Simulation summary

α-cristobalite SiO2(101) with 4.9 single silanols per nm², reaction O-Y(C5H5)2* + O3 → O-Y(C5H5)(C5H5O3)* (oxidant's insertion; following O-H* + YCp3 → O-Y(C5H5)2* + CpH; the grafted Y is bonded to one O and one OH of the surface), 1.63 nm² cell by HSE06-D3(BJ)//r2SCAN+rVV10 (remark: not checked against measurements; its electronic state is in doubt; one determinant describes ozone poorly) -> ΔE‡ (from the adsorbed state) 0.21 eV